Calculated properties

* gaseous Ru(acac)(cod), name: (acetylacetonato)(1,5-cyclooctadiene)ruthenium: G0W0@ωB97X-D3(BJ)//ωB97X-D3(BJ) (remark: not checked against measurements) binding energy of occupied level 31 (counted from the highest, with levels of like energy grouped) 16.3 eV, binding energy of occupied level 32 (counted from the highest, with levels of like energy grouped) 16.9 eV, binding energy of occupied level 33 (counted from the highest, with levels of like energy grouped) 17.3 eV, binding energy of occupied level 34 (counted from the highest, with levels of like energy grouped) 17.8 eV, binding energy of occupied level 35 (counted from the highest, with levels of like energy grouped) 19.1 eV, binding energy of occupied level 36 (counted from the highest, with levels of like energy grouped) 19.2 eV
* gaseous CoCp(CO)(py), name: carbonyl(cyclopentadienyl)(pyridine)cobalt: G0W0@ωB97X-D3(BJ)//ωB97X-D3(BJ) (remark: not checked against measurements; a ground state's spin is unsure) binding energy of occupied level 31 (counted from the highest, with levels of like energy grouped) 16.7 eV, binding energy of occupied level 32 (counted from the highest, with levels of like energy grouped) 16.8 eV, binding energy of occupied level 33 (counted from the highest, with levels of like energy grouped) 16.8 eV, binding energy of occupied level 34 (counted from the highest, with levels of like energy grouped) 17.2 eV, binding energy of occupied level 35 (counted from the highest, with levels of like energy grouped) 18.1 eV, binding energy of occupied level 36 (counted from the highest, with levels of like energy grouped) 18.5 eV